Computed values

Cr<sub>3</sub>O<sub>8</sub> in C2/m; r²SCAN+U+rVV10; conduction-band effective mass 6.30 m₀
Cu2MnCl6 in P21/c; r²SCAN+U; magnetization M 0.00 Bohr magnetons per atom
C28H20CoN8O12 in C2; hybrid DFT (HSE06); calculated direct gap E<sub>g</sub>^dir 2.63 eV
CaZrWO<sub>6</sub> in P-31c; DFT (r2SCAN); bulk elastic modulus 110 GPa
C<sub>12</sub>H<sub>8</sub>FeMoN<sub>2</sub>O<sub>4</sub> in P2<sub>1</sub>/m; r²SCAN + SOC; orbital contribution to the Fe magnetic moment with spins oriented along [−0.35 0 1] 0.059 Bohr magnetons; orbital contribution to the Fe magnetic moment with spins oriented along [1 0 0.38] 0.017 Bohr magnetons
Ta6C5 in C2/m; DFT (r2SCAN); formation energy -0.72 eV atom⁻¹
NiAs-type manganese(II) telluride; r²SCAN + SOC; magnetocrystalline anisotropy K -0.46 MJ/m³; magneto-crystalline anisotropy energy E<sub>MCA</sub> -0.14 meV per magnetic atom
TlAcFe<sub>2</sub>O<sub>6</sub> in Imm2; hybrid DFT (HSE06); calculated bandgap energy 1.72 eV
Ag<sub>2</sub>CuAlO<sub>4</sub> in P2/m; DFT (r2SCAN); dE_g/dP 0.3 meV/GPa; calculated band gap volume deformation potential -0.05 eV; calculated derivative of the smallest direct gap with respect to ln V -0.25 eV; logarithmic derivative of the magnetic moment with respect to volume 0.17; incompressibility K 159 GPa
Ti<sub>5</sub>RuRh<sub>4</sub> in P4/mmm; DFT (r2SCAN); V<sub>zz</sub>(Ru) -1.29 ×10²¹ V/m²; EFG asymmetry parameter η at the Ru site 0.00; magnitude of e²qQ/h at the Ru site 14.4 MHz; max. NQR freq. (Ru) 4.31 MHz
Hf<sub>2</sub>Al<sub>6</sub>Si in C2/m; DFT (r2SCAN); Hf 5d orbital occupancy per atom 3.5; centroid of the occupied Hf 5d PDOS (E<sub>F</sub> = 0) -2.52 eV; Al 3p orbital occupancy per atom 2.1; centroid of the occupied Al 3p PDOS (E<sub>F</sub> = 0) -3.92 eV; Si 3p orbital occupancy per atom 2.6; centroid of the occupied Si 3p PDOS (E<sub>F</sub> = 0) -3.87 eV
ZnMnO<sub>3</sub> in Pnma; r²SCAN+U; m<sub>h</sub>* (∥ b) 1.1 m₀; m<sub>h</sub>* (∥ c) 3.4 m₀; m<sub>h</sub>* (∥ a) 50 m₀